Calculated properties

Crystal; Space group; Functional; Average nearest-neighbor distance around Si (CN = 6) [Å]
Pd3NiSi4; Pm; r²SCAN; 2.475
CoSi; C2/m, No. 12; r²SCAN; 2.334